First-principles data

non-crystalline HfO<sub>2</sub> with 6.7 surface OH groups per square nanometer, reaction [C4H9S]* + HfCl4 → Cl* + [C4H9S]HfCl3 at a full inhibitor layer of butanethiol (bound by BuSH + OH* → C4H9S* + H2O; 3.3 per nm²), less one molecule per cell,, A = 1.19 nm² per cell
functional: rev-vdW-DF2//r2SCAN+rVV10
remark: not checked against measurements; from a constrained structure, not a true saddle; one patch of a glass that a learned potential made; the constraint may raise the top
apparent activation energy relative to the separated reactants: -0.75 eV
E<sub>TS</sub> − E<sub>IS</sub>, with the adsorbed state as initial state (IS): 0.76 eV